formula & space group & functional & remark & mixing enthalpy with respect to I-42d CuAlS2 and I-42d CuFeS2 [meV per atom] \\
\hline
Cu2AlFeS4 & I-4 & DFT (r2SCAN) & doubtful & -114.5 \\